{"formula": "Ba4S3O", "sg": "Pm-3m, no. 221", "xc": "DFT-LDA", "remark": "doubtful: it includes the strain energy of another functional's geometry", "mixing energy relative to BaO and BaS in the Fm-3m structure [meV/atom]": 148.5}
{"formula": "Ba2ZrSnO6", "sg": "P4/mmm, no. 123", "case": "neutral oxygen vacancy (next to 2 Zr), 30-atom simulation cell, with respect to the elemental phases", "xc": "GGA-PBEsol", "remark": "doubtful: it includes the strain energy of another functional's geometry", "E_f [eV]": 6.69}
{"formula": "BiSc3Se2Te3S", "case": "sheet", "xc": "DFT-LDA", "computed largest energy gap near the Fermi level [eV]": 0.738, "computed ε(lowest unoccupied) − ε(highest occupied) [eV]": 0.738}
{"formula": "Ni4InSb", "sg": "P-6m2, no. 187", "case": "neutral nickel vacancy (next to 2 In, 6 Ni and 3 Sb), 36-atom simulation cell, with respect to the elemental phases", "xc": "r2SCAN meta-GGA", "remark": "doubtful: it includes the strain energy of another functional's geometry", "E_f [eV]": -0.17}
{"formula": "RbAuO", "sg": "I4/mmm, no. 139", "case": "(110) surface, 14.0 Å slab", "xc": "DFT-LDA", "computed band gap [eV]": 1.54}
{"formula": "TaInSe2", "sg": "P-6m2", "case": "(11-20) surface, 10.2 Å film", "xc": "GGA-PBEsol", "⟨dNN⟩ [Å]": 2.640, "z_max − z_min of the slab's atomic positions [Å]": 8.760, "minimum nearest-neighbour distance [Å]": 2.448}
{"formula": "LiIrGa2", "sg": "I4/mmm, no. 139", "case": "neutral iridium-on-lithium antisite defect, referenced to the elemental phases, 32 atoms per supercell, biaxial ε∥ = +1.5% in (001)", "xc": "GGA-PBEsol", "E_f [eV]": 0.31}
{"formula": "2H-MoSSe", "sg": "P63mc", "xc": "rev-vdW-DF2", "lattice parameter a [Å]": 3.234, "c lattice constant [Å]": 12.64}
{"formula": "Ni4GeSi", "sg": "Pmn21", "case": "(010) surface, 5.0 Å film", "xc": "BLYP", "vacuum work function [eV]": 4.17}
{"formula": "MgZn5O6", "sg": "P3m1", "case": "Cl substituting for O (site 2 of 6), 1 in 18", "xc": "DFT-LDA", "remark": "doubtful: it includes the strain energy of another functional's geometry", "substitution energy E_sub [eV]": 2.69}
{"formula": "Si6C5Ge", "sg": "Cm, no. 8", "case": "arsenic on the carbon site (site 3 of 5), 1 of 15 replaced", "xc": "r2SCAN meta-GGA", "substitution energy E_sub [eV]": 1.63}
{"formula": "LiMgAs", "sg": "F-43m", "xc": "MACE-MPA-0 (machine-learned potential)", "volume per atom [Å^3/atom]": 20.1}
{"formula": "C15 ScNi2", "case": "tantalum on the scandium site, 1 of 8 replaced", "xc": "GGA-PBE", "N(E) within ~0.4 eV of EF [states/eV per atom]": 0.863}
{"formula": "MoGeSi", "sg": "I4mm, no. 107", "case": "(110) surface, 4.6 Å slab", "xc": "BLYP", "N(E) within ~0.2 eV of EF [states/eV per atom]": 0.722}
{"formula": "MnSb2F12", "case": "sheet", "xc": "r2SCAN meta-GGA", "lattice parameter a [Å]": 5.108, "b-axis length [Å]": 5.541, "vertical height h between the lowest and highest atoms [Å]": 7.390}
{"formula": "B2 CoTi", "case": "(110) surface, 12.7 Å slab", "xc": "r2SCAN meta-GGA", "remark": "doubtful", "net spin moment [μ_B/atom]": 0.26}
{"formula": "GeSi2N4", "sg": "Cc", "xc": "HSEsol", "computed largest energy gap near the Fermi level [eV]": 4.616, "computed ε(lowest unoccupied) − ε(highest occupied) [eV]": 4.616}
{"formula": "trirutile-type magnesium ditantalate", "case": "(001) surface, 18.4 Å slab", "xc": "GGA-PBEsol", "EA [eV]": 4.81}
{"formula": "ordered Sc0.8In0.2N", "sg": "Immm, no. 71", "xc": "rev-vdW-DF2", "remark": "doubtful: it includes the strain energy of another functional's geometry", "ΔEf [eV per atom]": -1.71}
{"formula": "trimolybdenum silicide", "sg": "Fm-3m, no. 225", "case": "gallium on the silicon site, 1 of 8 replaced", "xc": "GGA-PBE", "substitution energy E_sub [eV]": 0.67}
{"formula": "Mo3CrN4", "sg": "P-3m1, no. 164", "case": "(10-10) surface, 12.3 Å slab", "xc": "r2SCAN meta-GGA", "remark": "doubtful", "N(E) within ~0.2 eV of EF [states/eV per atom]": 0.558}
{"formula": "InGaAlSb3", "sg": "Imm2", "case": "(100) surface, 11.1 Å film", "xc": "r2SCAN meta-GGA", "remark": "doubtful: it includes the strain energy of another functional's geometry", "specific surface energy [J/m²]": 0.54}
{"formula": "BaZnAsF", "sg": "P4/nmm, no. 129", "case": "oxygen on the fluorine site, doped with 12.5% oxygen", "xc": "GGA-PBEsol", "lattice parameter a [Å]": 4.184, "c lattice constant [Å]": 9.608, "average distance from the dopant site to its 4 nearest neighbors [Å]": 2.480, "per-atom volume change ΔV/V0 [%]": 0.988}
{"formula": "ZrGeSi", "sg": "Fdd2, no. 43", "xc": "PET-OMat-S (machine-learned potential)", "volume per atom [Å^3/atom]": 17.6}